Computed values

compound; system; theory; remark; result
InGaZnO4 (R3m) with Nb on 25% of the Zn sites (3.1×10²¹ cm⁻³); crystal with Ga and Zn in separate layers, periodic array of neutral dopants, at the undoped r2SCAN lattice, no spin-orbit coupling; r2SCAN; the same calculation in HSE06 missed its lab check; "optical band gap widening of the undoped host with the same number of electrons in the rigid-band model 1.984 eV; Drude effective mass of the dopant-free host with as many conduction electrons, modelled with rigid bands 0.659 m₀; unscreened intraband plasma energy ħω_p of the dopant-free host with the Fermi level rigidly shifted to the same electron density 2.53 eV"
isolated Na atom on defective free-standing ML 1H-WS₂ (one V_S, upper S sublayer); -; HSE06+rVV10 on r2SCAN+rVV10 geometries; the same calculation in r2SCAN+rVV10 missed its lab check; "−ΔE_ads at the most stable site, relative to the free atom 2.21 eV; saddle-point energy for permeation relative to the free atom 6.42 eV; relative energy of the deepest site (zero: adatom on pristine sheet) -1.25 eV; energy of the penetration transition state referenced to the adatom on the pristine sheet 7.38 eV"